Task: estimate the r²SCAN+rVV10 result for La₂Te₅Yb₂ in Pnma.
Answer: D_calc 7.10 g/cm^3, formation energy with respect to competing phases 32 meV atom⁻¹, cohesive energy 4.66 eV/atom and density of states at the Fermi level 0.51 per eV per atom

Q: What does r²SCAN+rVV10 give for Fe2Se3 in Pmmn?
A: The D_calc is 4.88 g/cm^3 and the cohesive energy is 3.90 eV/atom.

Q: What does DFT (r2SCAN) give for Zr2TiN4 in P4122?
A: The D_calc is 5.38 g/cm^3, the formation energy with respect to competing phases is 89 meV atom⁻¹ and the cohesive energy is 6.72 eV/atom.

Task: estimate the r²SCAN+U result for KCuO2 in Fd-3m.
Answer: D_calc 4.64 g/cm^3 and formation energy with respect to competing phases 282 meV atom⁻¹

Q: What does r²SCAN+rVV10 give for CaMg₄Te₅ in P6₃/mmc?
A: The D_calc is 4.74 g/cm^3, the formation energy with respect to competing phases is 32 meV atom⁻¹ and the cohesive energy is 3.38 eV/atom.

Q: What does DFT (r2SCAN) give for bismuth orthoniobate (BiNbO₄) in P3?
A: The D_calc is 4.83 g/cm^3, the formation energy with respect to competing phases is 148 meV atom⁻¹ and the cohesive energy is 5.50 eV/atom.
Measurements on BiNbO4 (phase not stated) find a density of 7.297 g/cm³ (from XRD lattice parameters).

Task: estimate the DFT (r2SCAN) result for Ag3VO4 in P212121.
Answer: D_calc 6.21 g/cm^3, formation energy with respect to competing phases 28 meV atom⁻¹ and cohesive energy 4.32 eV/atom

Q: What does DFT (r2SCAN) give for GaSb₃Sr₃ in P2₁/c (spin polarization neglected)?
A: The D_calc is 4.85 g/cm^3 and the cohesive energy is 3.33 eV/atom.
When GaSb3Sr3 (monoclinic, P21/c) is measured, the density is 4.92 g/cm³ (from X-ray cell).

Task: estimate the r²SCAN+U result for InGaV2O6 in P-3m1.
Answer: D_calc 5.60 g/cm^3 and formation energy with respect to competing phases 58 meV atom⁻¹

Task: estimate the DFT (r2SCAN) result for Bi₂CaSe₃Te in R3m.
Answer: D_calc 6.38 g/cm^3, formation energy with respect to competing phases 12 meV atom⁻¹ and cohesive energy 3.28 eV/atom

Q: What does DFT (r2SCAN) give for sinhalite (AlBMgO₄)?
A: The D_calc is 3.46 g/cm^3, the formation energy with respect to competing phases is -12 meV atom⁻¹ and the cohesive energy is 6.29 eV/atom.
When it is measured, the density is 3.5 g/cm³ (sinhalite).

Q: What does r²SCAN+rVV10 give for Cu₄O₄STe in P4/mmm?
A: The D_calc is 6.07 g/cm^3, the formation energy with respect to competing phases is 300 meV atom⁻¹, the cohesive energy is 3.83 eV/atom and the density of states at the Fermi level is 0.53 per eV per atom.